Compound; Space group; Case; Functional; Remark; Result
Hf4Ni3Zn; P4/mmm; -; r2SCAN; -; "density of states within about 0.2 eV of the Fermi level 0.676 states/eV per atom; shear modulus (Hill average) 47.57 GPa; Young's modulus (Hill average) 129.1 GPa; elastic constant C11 216.0 GPa; elastic constant C12 118.2 GPa; elastic constant C13 121.5 GPa"
Mo8Ta; I4/mmm; P = 4.5 GPa; r2SCAN; doubtful: the k-mesh, or the interpolation on it, may be too coarse; density of states within about 0.2 eV of the Fermi level 0.514 states/eV per atom
Cd2Mg3S6Zn; P-4m2; -; BEEF-vdW; -; mean electron mass 0.22 m_e
N3TaW2; R32; -; PBEsol; -; "elastic constant C33 779.1 GPa; elastic constant C44 163.8 GPa; Poisson's ratio (Hill average) 0.277; longitudinal speed of sound in a polycrystal 6.446 km/s; transverse speed of sound in a polycrystal 3.581 km/s; elastic Debye temperature 546.9 K"